Ti3SnO8 (C2/m) | HSE06, on the structure from B3LYP | electronic permittivity in HSE06 3.91
SnGeTe2 (Cm) | HSE06, on the structure from r2SCAN+rVV10 | electronic permittivity in HSE06 33.96
monoclinic aluminum orthovanadate (AlVO4) (C2/m, No. 12) | HSE06, on the structure from r2SCAN+U | electronic permittivity in HSE06 4.35
brownmillerite Sr2ScGaO5 | HSE06, on the structure from r2SCAN | electronic permittivity in HSE06 3.46
hexagonal aluminium nitride (AlN) (P6122, No. 178) | HSE06, on the structure from r2SCAN | electronic permittivity in HSE06 3.53 [experimental value: AlN (P63mc): electronic permittivity = 4.6]
orthorhombic V2MoO8 (Cmm2, No. 35) | HSE06, on the structure from r2SCAN+rVV10 | electronic permittivity in HSE06 5.22